Simulation summary

compound & symmetry & system & functional & remark & result \\
\hline
Au4AgSn & - & (010) film, about 13 Å thick (on the ordered crystal's own axes) & PBEsol & doubtful & electronic DOS in a window of about ±0.2 eV centered on the Fermi energy 0.246 states/eV per atom \\
Co₄Ni & No. 71 & (001) face, 18.3-Å-thick slab & LDA (VWN) & - & electronic DOS in a window of about ±0.2 eV centered on the Fermi energy 1.187 states/eV per atom; spin polarisation near the Fermi level -72.44 %; largest single-site spin moment (m_max) 1.801 μB \\
SrY₄Se₅ & No. 12 & - & BEEF-vdW & - & electronic DOS in a window of about ±0.2 eV centered on the Fermi energy 0.423 states/eV per atom \\
WV3Se8 & Cm & sheet, 2 layers & r²SCAN+rVV10 & - & electronic DOS in a window of about ±0.2 eV centered on the Fermi energy 0.157 states/eV per atom; largest single-site spin moment (m_max) 1.159 μB \\
SrCaAuAg & - & (110)-oriented film, ~8 Å thick & rev-vdW-DF2 & - & electronic DOS in a window of about ±0.2 eV centered on the Fermi energy 0.664 states/eV per atom \\
NiAu₂Sn₄ & No. 12 & - & PBEsol & - & electronic DOS in a window of about ±0.2 eV centered on the Fermi energy 0.379 states/eV per atom; modulus of rigidity (Hill average) 32.00 GPa; modulus of elasticity (Hill average) 85.48 GPa; Voigt-Reuss-Hill Poisson ratio ν_VRH 0.336; aggregate compressional wave velocity V_P 3.548 km s⁻¹; v_t (polycrystal) 1.765 km s⁻¹ \\
Nb2MoZn & P4/mmm & - & TASK & - & electronic DOS in a window of about ±0.2 eV centered on the Fermi energy 0.426 states/eV per atom; mean Fermi speed 4.664 10⁵ m/s \\
Au2Cu & P-62m & (10-10) surface, 13.0 Å film & vdW-DF3-opt1 & - & electronic DOS in a window of about ±0.2 eV centered on the Fermi energy 0.307 states/eV per atom \\
TiMnAl2 & P4/mmm & (110) surface, 5.9 Å film & SOGGA & - & electronic DOS in a window of about ±0.2 eV centered on the Fermi energy 0.988 states/eV per atom; spin polarisation near the Fermi level -12.86 %; largest single-site spin moment (m_max) 3.346 μB \\
Hf₂MoRu & No. 123 & (110) face, 9.1-Å-thick slab & HSE06 & - & electronic DOS in a window of about ±0.2 eV centered on the Fermi energy 0.870 states/eV per atom \\
CdSn₄Se₅ & - & (001)-oriented film, approximately 15 Å thick, {100} in cubic notation & PBEsol & - & electronic DOS in a window of about ±0.2 eV centered on the Fermi energy 0.145 states/eV per atom \\
MoNiB₂ & No. 11 & - & HSE06 & - & electronic DOS in a window of about ±0.2 eV centered on the Fermi energy 0.195 states/eV per atom \\